First-principles data

* Al (Fm-3m), A step (close-packed, with a square microfacet) on the (111) surface, unreconstructed, one layer high: RPBE on rescaled PBEsol geometries (remark: the same calculation in r2SCAN+rVV10 missed its lab check; not converged with the slab's thickness or the k-mesh) step formation energy β per unit length extrapolated to infinite terrace width from 6.6–13.9 Å wide terraces 73.6 meV/Å